vdW-DF-C09 run on Al7InSr2 in No. 5, neutral vacant Sr site (Va_{Sr}), pure-element reservoirs, 30-atom supercell (remark: doubtful: it includes the strain energy of another functional's geometry) finished: formation energy = 3.29 eV
r²SCAN run on MoW4(0001) surface in No. 166, film thickness 18.2 Å finished: work function = 4.17 eV
SCAN run on Fe2AsPTe6, freestanding sheet finished: largest spin moment on one atom = 1.726 μB
MACE-MPA-0 (machine-learned potential) run on GeSi5N8 in No. 6, neutral vacant N site (Va_{N}) (site 3 of 8), pure-element reservoirs, 28-atom supercell finished: formation energy = 3.73 eV
GGA-PBEsol run on Al2CuAg2, thin (001)-oriented layer, ~9 Å thick ({110} of the parent tetragonal lattice) finished: calculated band gap = 0.00 eV
MACE-MPA-0+D3(BJ) (machine-learned potential) run on W3MoS4Se4 in P1, neutral Se interstitial, 24-atom cell, from the pure elements finished: formation energy = 2.00 eV
PBE+D3(BJ) run on Bi2BrI5 in No. 8 (remark: doubtful) finished: hole mass (harmonic mean over directions) = 1.203 m_e
PET-OMat-S (machine-learned potential) run on NbW2ZrSi4 in Pm finished: shear modulus (Hill average) = 91.49 GPa, Young's modulus (Hill average) = 235.8 GPa, highest zone-centre vibration of the computed cell = 444.2 cm⁻¹, Poisson's ratio (Hill average) = 0.288, longitudinal speed of sound in a polycrystal = 5.870 km/s, transverse speed of sound in a polycrystal = 3.200 km/s